Simulation summary

With DD-PBE0 on HSE06 geometries, we obtain for a N_O-N_O pair in monoclinic ZrO₂ (charge +2, spin 1, on the O site with 3 Zr at a mean 2.09 Å and the O site with 3 Zr at a mean 2.09 Å, about C1 symmetry, nucleus: Zr with 5 O at 2.03 to 2.17 Å and 2 N at 2.23 to 2.38 Å, 2.23 Å from the atom with the most spin) (remark: the ground state is unsure) a spin density integrated over the atom's Voronoi cell of 0.098 electrons.

Calculations on a Liᵢ-C_Si pair in low quartz (SiO₂) (charge 0, spin 1/2, about C1 symmetry, nucleus: Si with 4 O at 1.61 to 1.64 Å, 2.66 Å from the atom with the most spin) with DD-PBE0 on HSE06 geometries yield a spin density integrated over the atom's Voronoi cell of 0.004 electrons.

With DFT-HSE06, we obtain for a Sc_Al-Hf_Al pair in wurtzite AlN (P6₃mc, #186) (charge -1, spin 1, about Cs symmetry, nucleus: Sc with 4 N at 2.09 to 2.15 Å, part of the defect, 2.79 Å from the atom with the most spin) a spin density integrated over the atom's Voronoi cell of 0.554 electrons, an atomic s spin population ρs (PAW sphere) of 0.010 electrons, a PAW-sphere p spin population of the atom of 0.043 electrons and a d contribution to the site's PAW-sphere spin magnetisation of 0.402 electrons.

Calculations on substitutional vanadium in cubic diamond (C) (charge 0, spin 1/2, about D2d symmetry, nucleus: C with 4 C at 1.53 to 1.55 Å, 4.37 Å from the atom with the most spin, mean of 8 alike) with r²SCAN on HSE06 geometries yield a spin density integrated over the atom's Voronoi cell of 0.000 electrons.

With r²SCAN on HSE06 geometries, we obtain for Irᵢ in beta-Si₃N₄ (P6₃/m, #176) (charge +2, spin 1/2, about Ci symmetry, nucleus: Si with 4 N at 1.71 to 1.76 Å, 3.51 Å from the atom with the most spin, mean of 2 alike) a spin density integrated over the atom's Voronoi cell of 0.003 electrons.

With r²SCAN on HSE06 geometries, we obtain for Hf on Ge's site next to Hf on Ge's site in alpha-quartz GeO2 (P3121) (charge +1, spin 1/2, about C1 symmetry, nucleus: Hf with 4 O at 1.91 to 2.09 Å, part of the defect, 2.09 Å from the atom with the most spin) (remark: a lower, rearranged state exists) a spin density integrated over the atom's Voronoi cell of -0.008 electrons.

Calculations on a N_O-N_O pair in rutile SnO₂ (charge +1, spin 1/2, about C1 symmetry, nucleus: Sn with 5 O at 2.05 to 2.10 Å and 1 N at 2.17 Å, 2.95 Å from the atom with the most spin) with r²SCAN on HSE06 geometries (remark: this charge is never the stable one) yield a spin density integrated over the atom's Voronoi cell of 0.017 electrons.

With r²SCAN on HSE06 geometries, we obtain for C on Si's site next to Te on Si's site in diamond cubic Si (Fd-3m) (charge +1, spin 1/2, about C3v symmetry, nucleus: Si with 4 Si at 2.35 to 2.36 Å, 3.35 Å from the atom with the most spin, mean of 3 alike) (remark: sensitive to the k-mesh) a spin density integrated over the atom's Voronoi cell of 0.031 electrons.

Calculations on W_Hf in HfZrO₄ (Pc, #7) (polar orthorhombic phase, Hf and Zr in alternate (001) planes, charge 0, spin 1, about C1 symmetry, nucleus: Hf with 7 O at 2.05 to 2.25 Å, 3.53 Å from the atom with the most spin) with PBEsol on HSE06 geometries yield a spin density integrated over the atom's Voronoi cell of 0.005 electrons.

With DD-PBE0 on HSE06 geometries, we obtain for a Hᵢ-N_O pair in polar orthorhombic HfO₂ (Pca2₁, #29) (charge -1, spin 1/2, on the O site with 3 Hf at a mean 2.10 Å, about C1 symmetry, nucleus: Hf with 7 O at 2.06 to 2.26 Å, with the most spin) (remark: this charge is never the stable one; the electron may be partly the host's own) a spin density integrated over the atom's Voronoi cell of 0.253 electrons.

With r²SCAN on HSE06 geometries, we obtain for a Mg_Si-Ga_Si pair in 4H-SiC (P6₃mc, #186) (4H polytype, charge 0, spin 3/2, on the hexagonal site of Si and the quasi-cubic site of Si, about Cs symmetry, nucleus: C with 3 Si at 1.85 to 1.87 Å and 1 Mg at 2.12 Å, 3.52 Å from the atom with the most spin, mean of 2 alike) a spin density integrated over the atom's Voronoi cell of 0.415 electrons.

With PBEsol on HSE06 geometries, we obtain for interstitial vanadium (V, which isn't a vacancy) in zinc-blende SiGe (F-43m) (an ordered alloy, charge +2, spin 3/2, about Td symmetry, nucleus: Si with 4 Ge at 2.40 Å, 6.07 Å from the atom with the most spin, mean of 12 alike) a spin density integrated over the atom's Voronoi cell of 0.008 electrons.

With r²SCAN on HSE06 geometries, we obtain for F on O's site next to F on O's site in Si2N2O (Cmc21) (charge -1, spin 1/2, about Cs symmetry, nucleus: Si with 3 N at 1.74 to 1.77 Å, 2.94 Å from the atom with the most spin, mean of 2 alike) (remark: this charge is never the stable one) a spin density integrated over the atom's Voronoi cell of 0.024 electrons.

With DFT-HSE06, we obtain for F on O's site next to Zr on La's site in hexagonal La2O3 (P-3m1) (charge +1, spin 1/2, on the O site with 6 La at a mean 2.73 Å, about C1 symmetry, nucleus: La with 7 O at 2.31 to 2.80 Å, 3.73 Å from the atom with the most spin) a spin density integrated over the atom's Voronoi cell of 0.008 electrons, an atomic s spin population ρs (PAW sphere) of 0.001 electrons, a d contribution to the site's PAW-sphere spin magnetisation of 0.004 electrons and a Nf↑ − Nf↓ in the atom's PAW sphere of 0.002 electrons.

Calculations on a vanadium dopant on a Ti site in anatase (TiO₂) (charge +2, spin 1/2, about C1 symmetry, nucleus: V with 6 O at 1.69 to 2.09 Å, part of the defect, 2.09 Å from the atom with the most spin) with DD-PBE0 on HSE06 geometries (remark: a lower, rearranged state exists) yield a spin density integrated over the atom's Voronoi cell of -0.029 electrons.

Calculations on a Si_As-Ga_As pair in ZB GaAs (charge +1, spin 1, about Cs symmetry, nucleus: As with 4 Ga at 2.42 to 2.47 Å, 4.03 Å from the atom with the most spin, mean of 2 alike) with r²SCAN on HSE06 geometries (remark: the ground state is unsure) yield a spin density integrated over the atom's Voronoi cell of 0.056 electrons.

Calculations on a Ti_Hf-Al_Si pair in zircon-type HfSiO₄ (charge +2, spin 3/2, about C1 symmetry, nucleus: Ti with 7 O at 1.93 to 2.30 Å, part of the defect, 4.64 Å from the atom with the most spin) with r²SCAN on HSE06 geometries yield a spin density integrated over the atom's Voronoi cell of -0.036 electrons.

Calculations on Mn on In's site in zinc-blende InP (F-43m) (charge -1, spin 5/2, about Td symmetry, nucleus: P with 1 Mn at 2.48 Å and 3 In at 2.54 Å, 2.48 Å from the atom with the most spin, mean of 4 alike) with DD-PBE0 on HSE06 geometries yield a spin density integrated over the atom's Voronoi cell of 0.030 electrons.

With DD-PBE0 on HSE06 geometries, we obtain for a Cd_Ga-Cd_Ga pair in zinc-blende GaP (F-43m, #216) (charge -1, spin 1/2, about C2v symmetry, nucleus: Cd with 4 P at 2.48 to 2.52 Å, part of the defect, 2.52 Å from the atom with the most spin, mean of 2 alike) a spin density integrated over the atom's Voronoi cell of 0.037 electrons.

With DD-PBE0 on HSE06 geometries, we obtain for Pd_Ti in tetragonal SrTiO₃ (charge -1, spin 1/2, about C1 symmetry, nucleus: Pd with 6 O at 1.99 to 2.13 Å, part of the defect and with the most spin) (remark: some of the distortion may be the host's own) a spin density integrated over the atom's Voronoi cell of 0.614 electrons.

Calculations on a Zn_Ga-Si_Ga pair in monoclinic Ga₂O₃ (charge +1, spin 1/2, on the Ga site with 4 O at a mean 1.84 Å and the Ga site with 4 O at a mean 1.84 Å, about C1 symmetry, nucleus: Ga with 4 O at 1.82 to 1.87 Å, 3.25 Å from the atom with the most spin) with r²SCAN on HSE06 geometries yield a spin density integrated over the atom's Voronoi cell of -0.003 electrons.